First-principles data

Calculations on the reaction CH3CH(CH3)NCCH3* → CH3CH(CH3)NCCH2* + H* on Ni/Si-terminated NiSi(111) with harmonic transition-state theory on rev-vdW-DF2 (remark: this method missed its lab check on barriers) yield a log10 of the forward rate constant in s⁻¹ at 200 °C of 1.8, a log10 of the forward rate constant in s⁻¹ at 300 °C of 3.7, a log10 of the forward rate constant in s⁻¹ at 400 °C of 5.0 and a log10(k<sub>rev</sub>/s⁻¹) at 300 °C, per site at unit coverages of 3.5.
Calculations on the gas-phase reaction HfCp2Me2 + NH3 → HfCp2Me(NH2) + CH4 with ωB97M(2)//PBE0-D3(BJ) (remark: not checked against measurements; the barrier from the reactants' complex may be much higher) yield an enthalpy of activation at 298 K (one step, relative to separated reactants) of 79.5 kJ/mol.
Calculations on the reaction Si(CH3)3(N(C(CH3)(NCH3))(CH3))* → Si(CH3)2(N(C(CH3)(NCH3))(CH3))* + CH3* on Ir(111) with harmonic transition-state theory on optB88-vdW//rev-vdW-DF2 (remark: the same calculation in rev-vdW-DF2 missed its lab check on barriers) yield a log10 of the forward rate constant in s⁻¹ at 200 °C of 4.2, a log10 of the forward rate constant in s⁻¹ at 300 °C of 5.5, a log10 of the forward rate constant in s⁻¹ at 400 °C of 6.5, a log10(k<sub>rev</sub>/s⁻¹) at 300 °C, per site at unit coverages of -5.3 and a log10 of the reaction probability per gas-surface collision at 300 °C of -0.3.
With rev-vdW-DF2//r²SCAN+rVV10, we obtain for the reaction Si-H* + SiH4 → Si-SiH3* + H2 (ligand exchange on a hydrogen-ended surface) on Si(100)-(2×1):H (one H per dimer atom) (calculated in a cell of 1.18 square nanometers) (remark: not checked against measurements) an E<sub>ads</sub> before reaction (negative = bound) of -0.22 eV, a ΔE from infinitely separated reactants to infinitely separated products of -0.24 eV, a reaction energy ΔE<sub>r</sub> before product desorption, referenced to the separated reactants of -0.27 eV and a ΔE for desorption of the volatile product of 0.03 eV.
Calculations on Pd_Ru in Ru(0001) (site depth 4.2 Å) with RPBE on rescaled rev-vdW-DF2 geometries (remark: the same calculation in rev-vdW-DF2 missed its lab check on pure metals) yield a formation energy of substitutional Pd on the Ru site (referenced to the elemental solids) of 0.47 eV.
Calculations on the transition state for the gas-phase silylation reaction Rh(CH<sub>2</sub>CHCH<sub>2</sub>)<sub>3</sub> + SiH<sub>2</sub>Cl<sub>2</sub> → Rh(CH<sub>2</sub>CHCH<sub>2</sub>)<sub>2</sub>(SiHCl<sub>2</sub>) + CH<sub>3</sub>CHCH<sub>2</sub> (singlet-state reaction) with ωB97X-D3(BJ) yield an imaginary frequency magnitude of 815 1/cm, a length of the additional Rh-H bond between the two reactants of 1.57 Å, a Mayer bond order of the additional Rh–H bond between the two reactants of 0.50, a length of the additional C-Si bond between the two reactants of 2.84 Å, a Mayer bond order of the additional C–Si bond between the two reactants of 0.14 and a Hirshfeld charge of the first reactant fragment of 0.17 e.
With HSE06 (partly with r²SCAN force constants) + T-matrix and Boltzmann transport, we obtain for Ta on Al's site in zinc-blende AlAs (F-43m) (neutral, 2 unpaired electrons) (remark: the same calculation in r2SCAN missed its lab check; leaves out scattering by the defect's spin or reorientation) a critical defect concentration for a 10% drop in κ<sub>L</sub> at 300 K of 1.7e+18 per cm³ and a critical defect concentration for a 50% drop in κ<sub>L</sub> at 300 K of 3e+19 per cm³.
With DFT-r2SCAN, we obtain for a vacant W site next to a vacant W site in 2H-tungsten disulphide (2H, expt. lattice, 0 charge state) (remark: such values missed their lab check, which had only other elements) an initial-state S 2p BE shift vs. pristine bulk (one atom, 3.4 Å from defect center) of -1.02 eV, an initial-state S 2p BE shift vs. pristine bulk (one atom, 3.5 Å from defect center) of -0.24 eV, an initial-state S 2p BE shift vs. pristine bulk (one atom, 3.6 Å from defect center) of -0.56 eV, an initial-state W 4f BE shift vs. pristine bulk (one atom, 3.7 Å from defect center) of 0.36 eV, an initial-state S 2p BE shift vs. pristine bulk (one atom, 3.7 Å from defect center) of -1.08 eV and an initial-state S 2p BE shift vs. pristine bulk (one atom, 3.9 Å from defect center) of 0.29 eV.
Calculations on the reaction C2H6* → C2H5* + H* on Al/Co-terminated CoAl(110) with rev-vdW-DF2 yield a d<sub>TS</sub>(C-H), breaking bond of 1.55 Å, a rigid-slab imaginary frequency at the first-order saddle point, given as a positive number of 970 1/cm, a q<sub>Bader</sub>(ads) at the TS of -0.24 e and a zero-point energy correction to the forward activation energy of -0.14 eV.
With ωB97M(2)//PBE0-D3(BJ), we obtain for the gas-phase reaction GeMe3(OiPr) → GeMe3(OH) + propene (remark: not checked against measurements) a H<sub>TS</sub> − H<sub>reactants</sub> at 298 K, single step of 259.9 kJ/mol.
Calculations on a C atom (in C8H8O2Ru; bonded to 2 H and 2 C; one of 2 alike) of the adsorbed product of the step Ru(chd)(CO)3 → Ru(chd)(CO)2* + CO (chd = 1,3-cyclohexadiene) on (0001)-oriented β-Si<sub>3</sub>N<sub>4</sub> with surface concentrations of 6.0 × 10¹⁴ NH<sub>2</sub>/cm² and 6.0 × 10¹⁴ NH/cm² (adsorbate coverage of 0.67 per nm²) with r²SCAN+rVV10 (remark: the product may have lower forms) yield a min. C-H bond distance of 1.09 Å, a d<sub>max</sub>(C–H) of 1.10 Å, a shortest C–C bond length of 1.51 Å, a maximum bond distance r<sub>max</sub>(C–C) of 1.54 Å and a height above the topmost non-hydrogen atom of the adsorbate-free surface of 2.3 Å.
Calculations on an In atom (bonded to 5 O; 3.97 Å from the defect) at an O vacancy (charge +2; the missing O was bonded to 1 In, 1 Ga and 1 Zn; nearest metals Ga at 2.2 Å, In at 2.3 Å, Zn at 2.3 Å, Zn at 2.7 Å and Zn at 3.2 Å) in amorphous InGaZnO4 (cooled at 3 K/ps) with HSE06 on r²SCAN geometries (remark: such values missed their lab check, which had only other elements; a learned potential made the glass) yield a quadrupole coupling constant C_Q of ¹¹⁵In of -166 MHz.
With transition-state theory on RPBE//r²SCAN+rVV10, we obtain for the etch step *WF5 + *F → WF6(g) (the W is an adatom, and takes F from the terrace) on W(110) with 8.0×10¹⁴ cm⁻² F adsorbed on the terrace (simulation cell with a 1.13 nm² cross-section parallel to the surface) (remark: not checked against measurements; a higher saddle may lie on the way; the products lie above the transition state) a log10 k for crossing the barrier at 25 °C (k in s⁻¹) of -16.0, a log10 k for crossing the barrier at 250 °C (k in s⁻¹) of -3.8 and a log10 k for crossing the barrier at 600 °C (k in s⁻¹) of 2.6.
Calculations on a free-standing (211) slab of antipolar orthorhombic (Pbca) ZrO<sub>2</sub> with 5 cation layers (Miller indices referred to a 10.1 × 5.3 × 5.1 Å cell, 8 H<sub>2</sub>O adsorbed per 91 Å² surface cell on each side) with r²SCAN+rVV10 (remark: not checked against measurements) yield a surface stress component parallel to the 7.32 Å lattice vector (positive = tensile) of 0.77 N/m, a surface stress perpendicular to the 7.32 Å cell edge (tensile positive) of -0.13 N/m and a magnitude of the shear component of the surface stress along the 7.32 Å axis of 0.17 N/m.
Calculations on cobalt at a Σ5 coincidence-site-lattice symmetric tilt boundary in fcc Rh, (310) plane and [001] tilt axis (replacing Rh, 1.09 solute atoms per nm²) with DFT-r2SCAN yield a closest Co-Rh approach of 2.39 Å, a Bader partial charge on the Co solute of 0.46 e, a GB expansion along the plane normal, referenced to the clean GB of -0.03 Å and a m_Co, magnetic moment of the Co solute of 2.13 μB.
With scalar-relativistic LDA, we obtain for an isolated Sr⁰–Sr⁰ atom pair (lowest-lying state found, unrestricted orbitals) (remark: unlike r2SCAN's) a difference between the numbers of majority- and minority-spin electrons at 3 Å of 2.
With r²SCAN on HSE06 geometries, we obtain for P on Si's site next to a vacancy of Si in alpha-quartz SiO2 (P3221) (charge 0, spin 1/2, about C1 symmetry, nucleus: Si with 4 O at 1.60 to 1.61 Å, 4.16 Å from the atom with the most spin) an integrated spin magnetization in the atom's Voronoi volume of 0.000 electrons.
With r²SCAN+rVV10, we obtain for a shorted capacitor of wurtzite GaN (0001) between N-ended TaN(111) electrodes (8 cation planes thick, rock-salt TaN strained to fit the film, abrupt single-domain model, planes counted from the interface that the polarization points away from) (remark: not checked against measurements; an electrode reconstructed) a Fermi-level density of states of cation layer 1 of 0.0032 per eV per cation, a Fermi-level density of states of cation layer 2 of 0.00052 per eV per cation, a Fermi-level density of states of cation layer 3 of 0.00012 per eV per cation, a Fermi-level density of states of cation layer 4 of 5.7e-05 per eV per cation, a Fermi-level density of states of cation layer 5 of 0.00011 per eV per cation and a Fermi-level density of states of cation layer 6 of 0.00035 per eV per cation.
With scalar-relativistic r²SCAN, we obtain for a free pair of neutral palladium and rhenium atoms (interaction energy as a fraction of the bare internuclear repulsion, lowest state identified) (remark: not checked against measurements) a Coulomb screening function at an internuclear distance of 0.4 Å of 0.0625, a Coulomb screening function at an internuclear distance of 0.45 Å of 0.0486, a Coulomb screening function at an internuclear distance of 0.5 Å of 0.0382, a Coulomb screening function at an internuclear distance of 0.6 Å of 0.0247, a Coulomb screening function at an internuclear distance of 0.7 Å of 0.0165 and a Coulomb screening function at an internuclear distance of 0.8 Å of 0.0110.
With DFT (LDA), we obtain for perovskite BaTiO<sub>3</sub> with 1 Ba substituting for Ti and 1 O vacancy per 8 formula units (clamped single-domain crystal at 0 K, lowest-energy atomic arrangement found, optimized at zero stress, space group Cm, referred to pseudocubic axes a ≤ b ≤ c) (remark: the same calculation in r2SCAN+rVV10 missed its lab check; the cell is polar, so this may be a frozen ferroelectric's response; its symmetry isn't settled) a minimum eigenvalue of the total (electronic + ionic) dielectric tensor of 18.4, an intermediate principal static relative permittivity of 60.2 and a lower bound on the highest principal static permittivity of 77.
Calculations on a free pair of neutral helium and silicon atoms (lowest potential curve found, separated-atom asymptote set to zero) with scalar-relativistic r²SCAN (remark: not checked against measurements) yield a V(r = 0.6 Å) of 66.43 eV, a V(r = 0.7 Å) of 39.45 eV, a V(r = 0.8 Å) of 23.59 eV, a V(r = 0.9 Å) of 14.26 eV, a V(r = 1 Å) of 8.750 eV and a V(r = 1.1 Å) of 5.480 eV.
With r²SCAN+rVV10 + transition-state theory with a kT/h prefactor, we obtain for V_O defect in the interface region of Si<sub>4</sub>O<sub>5</sub>N<sub>2</sub> on Si(001) (0.3 Å into the amorphous Si4O5N2 from interface 1, total charge 0, reaction: Si-Si + HF → Si-F + H-Si) (remark: one path at one site in one model; not checked against measurements) a log10 k_−1 (k_−1 in s⁻¹, reverse step, ZPE-corrected) at 125 °C of -19.6 and a log10 k_−1 (k_−1 in s⁻¹, reverse step, ZPE-corrected) at 400 °C of -6.1.
With rev-vdW-DF2//r²SCAN+rVV10, we obtain for fluorinated rutile SnO2(110), with 4.7 terminal F and 4.7 bridging F per nm², after replacing 4.7 O per nm² by 2 F each (1.29 nm² cell) (remark: a rebuilt layer, which a real surface needn't reach; sensitive to the slab's thickness) a vacuum level offset between the modified and unmodified surfaces (modified minus unmodified), referenced to the bulk-like region of the slab of 0.66 eV.
Calculations on the reaction RuCp2* → Ru(cyclo[CCHCHCHCH])(Cp)* + H* on Al-terminated RuAl(100) precovered with 5.0 C2H5 per nm² (1.61 nm² of surface per periodic cell) with RPBE//rev-vdW-DF2 (remark: the reactant is unbound in this method, so this means little) yield an activation energy from the adsorbed reactant of 3.51 eV.
With r²SCAN+rVV10 + SOC, we obtain for Nb on Hf's site beside a vacancy of S in free-standing monolayer 1T-HfS2 (remark: such values missed their lab check) a (+2/+1) thermodynamic transition level above the valence band edge of 0.68 eV, a (+2/+1) thermodynamic transition level below the conduction band edge of 0.88 eV, a Fermi-level position of the +2/+1 charge-state transition, with the vacuum level as zero of -5.96 eV, a (+1/0) thermodynamic transition level above the valence band edge of 1.13 eV, a (+1/0) thermodynamic transition level below the conduction band edge of 0.43 eV and a Fermi-level position of the +1/0 charge-state transition, with the vacuum level as zero of -5.51 eV.
Calculations on an O atom (bonded to 3 Ga; 3.72 Å from the defect) at an O vacancy holding two H (charge +2; as one H on metal and a hydroxyl; the missing O was bonded to 2 Ga and 1 Zn; nearest metals Ga at 1.7 Å, Zn at 1.9 Å, Ga at 2.5 Å, Ga at 3.1 Å and In at 3.5 Å) in amorphous In-Ga-Zn oxide (In:Ga:Zn = 1:3:2) with HSE06 on r²SCAN geometries (remark: such values missed their lab check; a learned potential made the glass) yield a ¹⁷O quadrupole coupling C_Q (eQV_zz/h) of 6.70 MHz.
Calculations on the product complex of the gas-phase ligand exchange TaI5 + Zn(C2H5)2 → Ta(C2H5)I4 + Zn(C2H5)I (singlet) with PBE0-D3(BJ)//ωB97X-D3(BJ) (remark: not checked against measurements) yield a H(298 K) − ΣH(free reactants, 298 K) of -122.9 kJ/mol.
With r²SCAN-D4//PBE0-D3(BJ), we obtain for the gas-phase reaction MoH2Cp2 → MoCp2 + H2 (remark: not checked against measurements) a 298 K enthalpy of reaction of 114.9 kJ/mol.
With rev-vdW-DF2, we obtain for a layer of CHC adsorbed on the silicon/titanium-terminated (131) face of TiSi<sub>2</sub> in the C54 structure (indexed with a < b < c) (1.11 nm² of surface per periodic cell) (remark: not checked against measurements) an average formation energy per adsorbate with respect to CH<sub>4</sub> and H<sub>2</sub> gases, 0.9 adsorbates/nm² of 2.43 eV, an average formation energy per adsorbate with respect to CH<sub>4</sub> and H<sub>2</sub> gases, 1.8 adsorbates/nm² of 2.43 eV, an average formation energy per adsorbate with respect to CH<sub>4</sub> and H<sub>2</sub> gases, 2.7 adsorbates/nm² of 2.50 eV, an average formation energy per adsorbate with respect to CH<sub>4</sub> and H<sub>2</sub> gases, 4.5 adsorbates/nm² of 2.70 eV and an average formation energy per adsorbate with respect to CH<sub>4</sub> and H<sub>2</sub> gases, 5.4 adsorbates/nm² of 2.80 eV.
Calculations on a bilayer of MoSSe (Se-Mo-S from the bottom) on MoSSe (S-Mo-Se from the bottom) in AbA BaB stacking (stacking listed bottom to top, anions in uppercase) with optB86b-vdW (remark: not checked against measurements) yield a rigid-layer shear (C) mode frequency of 20.3 1/cm and a rigid-layer breathing mode frequency of 33.3 1/cm.
Calculations on gaseous IrBr(CO)2 (name: bromodicarbonyliridium) with ωB97M-V//ωB97X-D3(BJ) yield a contribution of iridium 5d atomic orbitals to the molecular orbital that loses an electron on vertical ionization of 77 %, a contribution of iridium 6s atomic orbitals to the molecular orbital that loses an electron on vertical ionization of 19 % and a √⟨r²⟩ of the orbital emptied upon vertical ionization of 1.2 Å.
Calculations on the gas-phase reaction InHI2 → InHI + I with PBE0-D3(BJ) yield a R(In-I_LG) in the reactant, LG = leaving group of 2.649 Å, a total Wiberg-Mayer bond order to the leaving ligand of 1.07, a relaxed force constant of the dissociating bond of 150 N/m, a Bader charge of the leaving ligand in the reactant of -0.43 e and a D<sub>e</sub> (frozen fragment geometries) of 306 kJ/mol.